Computed values

Li2CeBr6 (P-31m) by r²SCAN+rVV10 → density 4.14 g/cm³, energy above competing phases -2 meV/atom, cohesive energy 3.58 eV/atom
Mg2RhSb (F-43m, no. 216) by r2SCAN → net magnetic moment 0.0 μB/atom
KLiBe2F6 (P42/nnm) by r²SCAN+rVV10 → density 1.53 g/cm³, energy above competing phases 76 meV/atom, cohesive energy 4.90 eV/atom
HfSnTe4 (Cmc21) by HSE06 → calculated band gap 0.6 eV
K2Li5Sb2 (P-3m1, no. 164) by phonons alone in r²SCAN, at 300 K → mean free path of electrons at 300 K in r2SCAN 21.3 nm
β-B2O3 (Cmc21) by DD-r²SCANH → calculated band gap 12.8 eV; vs expt.: B2O3 (phase not stated): band gap 9.0 eV
NiBi6Br (Cm, no. 8) by r²SCAN+rVV10, from the Fermi surface → mean plasma frequency 2.17 eV
Cs2Mg3W4O16 (I-42d, no. 122) by r2SCAN → density 4.63 g/cm³, energy above competing phases 72 meV/atom, cohesive energy 5.86 eV/atom
CsK3Bi3 (P63/m, no. 176) by r2SCAN → density 3.79 g/cm³, energy above competing phases 105 meV/atom, cohesive energy 1.85 eV/atom, states at Fermi level 0.48 per eV per atom
Zr2InN MAX phase by PBEsol → resistivity at 300 K of a square wire 8 nm wide 43.8 μΩ cm
Be2GeO4 (I-42d, no. 122) by HSE06 → net magnetic moment 0.0 μB/atom
BaOsPF (P4/nmm) by r2SCAN → formation energy -2.1 eV/atom
TiNb2O3 (P4/mmm, no. 123) by r2SCAN → spin polarisation of the current, negative for the minority spin 0.0 %, lowest plasma frequency of any direction 3.38 eV, highest plasma frequency of any direction 3.68 eV, resistivity times mean free path 22.6 10⁻¹⁶ Ω m², resistivity times mean free path, along the best axis 19.8 10⁻¹⁶ Ω m², resistivity times mean free path, along the worst axis 24.4 10⁻¹⁶ Ω m²
RbSiH3 (R3m, no. 160) by r²SCAN+rVV10 → formation energy -0.2 eV/atom
K4S3Cl2 (Pmc21, no. 26) by at 0 K, r²SCAN+rVV10 → largest clamped Pockels coefficient r 11.58 pm/V, largest clamped n³r 65.8 pm/V, clamped n³r over the permittivity along the field in the best direction 11.16 pm/V
YZr2Re (Fm-3m, no. 225) by r2SCAN → net magnetic moment 0.0 μB/atom
K2AgFeF6 (Fm-3m, no. 225) by a symmetry test for polarity (on r²SCAN+U's structure) → ideal switching field 0.0 MV/cm
LiBa4B3N6 (R3m) by r2SCAN → volume 18 Å³/atom
Pb3InS3Br (R3m, no. 160) by r²SCAN+rVV10 → volume 28 Å³/atom
Na3BiZn2O6 (C2/m, no. 12) by HSE06 → calculated band gap 3.0 eV
Zr6OsPb2 (Cmcm) by r2SCAN → formation energy -0.3 eV/atom
SrCuScS3 (Cmcm, no. 63) by GLLB-SC → calculated excess of the least direct gap over the band gap in GLLB-SC 0.21 eV
Ra2DyBiO6 (Fm-3m), temperature: 300, mass of: Ra, mass: 137.0 by Boltzmann equation in r²SCAN, with Ra's mass set to 137 → share of the lattice thermal conductivity that is tunnelling between modes at 300 K by the Boltzmann equation in r2SCAN, with one element's mass changed 7 %, share of the heat-carrying phonons' scattering that is by four-phonon collisions at 300 K by the Boltzmann equation in r2SCAN, with one element's mass changed 21 %, free path beyond which half of the heat is carried at 300 K by the Boltzmann equation in r2SCAN, with one element's mass changed 10.8 nm
Cd3ZnGe4O12 (I41/a, no. 88) by r2SCAN → volume 11 Å³/atom
KAl(CN2)2 (I4/mcm, no. 140) by r2SCAN → net magnetic moment 0.0 μB/atom
Pt8Si (Cmmm, no. 65) by PBEsol → net magnetic moment 0.0 μB/atom
ZrCuSi (I4/mmm, no. 139) by phonons alone in PBEsol, at 300 K → mean free path of electrons at 300 K 13.3 nm
KAgTe (Cmcm, no. 63) by r²SCAN+rVV10 → net magnetic moment 0.0 μB/atom
PtTlPb (F-43m, no. 216) by r2SCAN → volume 25 Å³/atom
Sc4Os7Ge6 (Im-3m) by r2SCAN → density 12.03 g/cm³, cohesive energy 6.14 eV/atom, states at Fermi level 0.866 per eV per atom
LiY3SiSe7 (P63, no. 173) by DD-r²SCANH with spin-orbit coupling → excess of the least direct gap over the band gap by DD-r2SCANH 0.15 eV
LiReO4 (I41/a, no. 88) by r2SCAN (remark: without LO-TO splitting) → highest zone-center phonon frequency 987 cm-1